Simulation summary

| compound | symmetry | theory | result |
|---|---|---|---|
| Rb<sub>2</sub>AgF<sub>6</sub> | I4/mmm, No. 139 | r2SCAN | lithium storage capacity with a lower cutoff voltage of 1.5 V 273 mAh/g; ΔV/V (Li half-cell, discharged to 1.5 V) 7 % |
| FeOsCl<sub>8</sub> | C2/c, No. 15 | r2SCAN+U+rVV10 | formation energy per atom -0.77 eV/atom |
| HfMn<sub>2</sub>Pt<sub>3</sub>Sb<sub>3</sub> | Imm2, No. 44 | r2SCAN | ρ 11.01 g/cm³; E<sub>compound</sub> − E<sub>competing</sub> phases -14 meV per atom; cohesive energy 4.92 eV/atom; N(E<sub>F</sub>) 0.18 per eV per atom |
| calcium sulphate (CaSO<sub>4</sub>) | Cmce, No. 64 | r2SCAN | magnetic moment per atom 0.00 μB per atom |
| WBeB | P4/nmm, No. 129 | PBE | formation energy per atom -0.31 eV/atom |
| RhGeSe | P2<sub>1</sub>/c, No. 14 | r2SCAN | ρ 7.88 g/cm³; E<sub>compound</sub> − E<sub>competing</sub> phases 81 meV per atom; cohesive energy 4.45 eV/atom; N(E<sub>F</sub>) 0.10 per eV per atom |
| BaRhSF | P4/nmm, No. 129 | PBE | ρ 6.13 g/cm³; cohesive energy 4.87 eV/atom; N(E<sub>F</sub>) 0.75 per eV per atom |
| CaAl<sub>2</sub>ThO<sub>6</sub> | Pmc2<sub>1</sub>, No. 26 | HSE06 | computed smallest valence-to-conduction band separation at the same k-point 6.62 eV; ρ 6.67 g/cm³; E<sub>compound</sub> − E<sub>competing</sub> phases 46 meV per atom |